Compound; Case; Method; Remark; Segregation energy from the same defect in bulk WSi2 (negative if bound) [eV]
diffusion of the pair of substitutional Ge and a vacancy on Si sites along the (211) twin boundary in C11b WSi2; -; r2SCAN meta-GGA; "not checked against measurements; may be too low, as the bulk's cell is small"; -1.26
diffusion of the pair of substitutional S and a vacancy on Si sites along the coincidence interface of tetragonal WSi2(110) with Ti-terminated TiN(111); 4:9 coincidence cell, rotation angle 0.2°, TiN strained by 1.2% and 0.4%; r2SCAN meta-GGA; "this method missed its lab check; an idealized interface"; -2.02